## α-KHF<sub>2</sub>
r2SCAN results
magnitude of e²qQ/h at the H site: 0.054 MHz
highest NQR transition frequency for H: 0.041 MHz
F-site V<sub>zz</sub>: 9.94 ×10²¹ V/m²
asymmetry parameter of the electric field gradient at F: 0.07

## tetragonal CrMn<sub>2</sub>Co (P4/mmm, tetragonal)
r2SCAN results
magnitude of e²qQ/h at the Mn site: 4.89 MHz
highest NQR transition frequency for Mn: 1.47 MHz
Co-site V<sub>zz</sub>: 1.06 ×10²¹ V/m²
asymmetry parameter of the electric field gradient at Co: 0.00
magnitude of e²qQ/h at the Co site: 10.7 MHz
highest NQR transition frequency for Co: 2.30 MHz